First-principles data

An O atom (bonded to 2 In and 1 Ga; 3.44 Å from the defect) at interstitial H (charge -1; as a hydroxyl; nearest metals Zn at 2.5 Å, In at 2.8 Å, Ga at 2.9 Å, In at 2.9 Å and Ga at 3.5 Å) in low-density a-InGaZnO4 (ρ = 4.75 g/cm³) was studied in LAK on r²SCAN geometries (remark: such values missed their lab check; a learned potential made the glass; it may ionize in a larger cell; metals trap two of the electrons, and in HSE06 such forms are almost never as stable as charge +1; includes a lasting rearrangement of the glass), where its oxygen-17 quadrupolar coupling C_Q equals 3.97 MHz. The ligand transfer O* + NbCl5 → O-NbCl4* + Cl*, which hands Cl to a top Si atom (originally bonded to 4 O) on a-SiO2, 1.4 free OH per square nanometre (1.45 nm² cell) was studied in r²SCAN+rVV10 (remark: one patch of a glass that a learned potential made; the site is in a strained three-membered ring; the surface is metastable, as it has a lower form), where its zero-point vibrational energy correction to the barrier from the adsorbed state equals -0.02 eV, its difference in zero-point vibrational energy between the transition state and the separated reactants equals -0.01 eV, its ZPVE correction to the adsorption energy before reaction equals 0.02 eV and its ΔE_ZPE for the reaction, from isolated reactants to product equals 0.03 eV. SiH3 on Ru(10-15) (1.35 nm² cell) was studied in RPBE//rev-vdW-DF2 (remark: at best metastable in rev-vdW-DF2), where its integral formation energy per adsorbate at 0.7 nm⁻², SiH4(g)/H2(g) references equals -1.87 eV, its integral formation energy per adsorbate at 5.2 nm⁻², SiH4(g)/H2(g) references equals -1.65 eV and its integral formation energy per adsorbate at 5.9 nm⁻², SiH4(g)/H2(g) references equals -1.58 eV. the cyclo[CH(CH2CH3)CH2CH2CH2CH2] surface species on rhodium (211) was studied in r²SCAN+rVV10//rev-vdW-DF2 (remark: the same calculation in rev-vdW-DF2 missed its lab check on binding energies; the slab's lower magnetic state isn't used), where its G_ads (harmonic), 10 Pa, 200 °C equals -0.02 eV, its G_ads (harmonic), 10 Pa, 300 °C equals 0.24 eV and its G_ads (harmonic), 10 Pa, 400 °C equals 0.50 eV. The reaction [C4H10N]* + HfCl4 → Cl* + [C4H10N]HfCl3 at a full inhibitor layer of butylamine (bound by BuNH2 + OH* → C4H10N* + H2O; 4.2 per nm²) on amorphous HfO2 surface with an OH density of 6.7 nm⁻² (1.19 nm² cell, gas at 10 Pa) was studied in transition-state theory on ωB97M-V//r²SCAN+rVV10 (remark: not checked against measurements; one patch of a glass that a learned potential made; with estimated vibrations), where its log10 of the net rate per site in s⁻¹ at 150 °C, for this reaction in the absence of competing ones equals -1.1, its log10 of the net rate per site in s⁻¹ at 250 °C, for this reaction in the absence of competing ones equals -1.2 and its log10 of the net rate per site in s⁻¹ at 350 °C, for this reaction in the absence of competing ones equals -1.2. the gas-phase reaction Rh(MeCp)(chd) + H2 → RhH(chd) + MeCpH (chd: 1,3-cyclohexadiene) was studied in ωB97M-V//PBE0-D3(BJ) (remark: not checked against measurements), where its reaction enthalpy at 298 K equals 233.4 kJ/mol, its Gibbs energy change on reaction at 298 K and 1 bar equals 209 kJ/mol, its Gibbs energy change on reaction at 500 K and 1 bar equals 192 kJ/mol and its Gibbs energy change on reaction at 700 K and 1 bar equals 176 kJ/mol. A substitutional iron impurity (FeSi) in Si (net spin 3 μB at charge +1 and 4 μB at charge 0) was studied in DD-r²SCAN (remark: the spin is unsure; such values missed their lab check), where its PL band width W(0 K) for electron capture by the +1 state equals 0.09 eV. the Ru/o-Hf0.5Zr0.5O2/Ru stack in short circuit ((111)-oriented Pca2_1 film, (0001)-oriented metal) (6 cation planes thick, ordered alloy, hcp Ru strained to fit the film, abrupt single-domain model, polarization counted from cubic fluorite, with 1/2 O removed and 1/2 F added for each outermost cation at its top interface, polarized away from the top interface) was studied in TASK on r²SCAN+rVV10 geometries (remark: not checked against measurements), where its ΔΦ_Bn (top interface, vs. stoichiometric interface) equals -0.24 eV.